DFT results

At the DFT (r2SCAN) level, Zr3Cu4Te8 (P3m1) shows a density of 6.36 g/cm3, a cohesive energy Ec of 3.94 eV atom⁻¹ and a DOS at the Fermi level of 0.10 per eV per atom.
At the a learned potential, harmonic, on a structure that the potential relaxed and DFT didn't level, RuO3 (Pm-3m) shows a minimum optical mode frequency at Γ from a machine-learning force field (MLFF, imaginary modes negative) of 238 cm^-1, a ML-potential frequency of the top Gamma-point phonon excluding the LO shift of 678 cm^-1, a lowest phonon frequency at cell-doubling wavevectors from a machine-learning potential (negative if imaginary) of -87 cm^-1, a wavenumber of the largest imaginary mode from a machine-learned force field (written as negative, 0 if absent) of -87 cm^-1 and a highest phonon wavenumber calculated with a machine-learning force field of 853 cm^-1.